Task: estimate the one-shot HSE06 on r²SCAN+rVV10 orbitals and geometries result for an unsupported 8-cation-layer Hf0.5Zr0.5O2 (101) slab cleaved from the tetragonal P42/nmc phase (indexed with a = 3.6 Å, b = 3.6 Å, c = 5.2 Å, alternating Hf/Zr layers, coverage of 4 H2O per 45 Å² surface cell on each side) (remark: this method missed its lab check; sensitive to the arrangement of H; the k-mesh can miss a band edge).
Answer: ionisation energy (from the bulk band edge, mean of both faces) 6.50 eV

Task: estimate the r²SCAN+rVV10 result for an isolated slab with 6 metal-atom layers built from bulk antipolar Pbca HfO2 in the (100) orientation (indexing cell 10.0 Å × 5.2 Å × 5.0 Å, HCl uptake of 1 per 26 Å² per side) (remark: the same calculation in HSE06 missed its lab check; sensitive to the arrangement of H; the k-mesh can miss a band edge).
Answer: ionisation energy (from the bulk band edge, mean of both faces) 8.65 eV

Task: estimate the r²SCAN+rVV10 result for a free-standing (110) film of 16 cation layers cut from monoclinic (P21/c) ZrO2 (bare) (remark: not checked against measurements; the k-mesh can miss a band edge).
Answer: ionisation energy (mean of both faces) 6.05 eV, electron affinity (mean of both faces) 1.93 eV and calculated band gap (counting any surface states) 4.11 eV